DFT results

Si2CGe (C2/m), (010) surface, 7.0 Å film by r2SCAN (remark: doubtful: it includes the strain energy of another functional's geometry) → surface energy 0.84 J m-2
Co3PtNi2 (P3m1, no. 156) by EAM (force field) → atomic volume 11.7 Å³/atom
Ca2PdAu (Fm-3m), (110) surface, 10.0 Å film by r2SCAN → density of states within about 0.2 eV of the Fermi energy 0.413 states/eV per atom
HfZrO (Cmmm) by LDA (remark: doubtful: it includes the strain energy of another functional's geometry) → energy relative to the composition-weighted average of Zr2O and Hf2O in their P42/mnm forms 0.415 meV/atom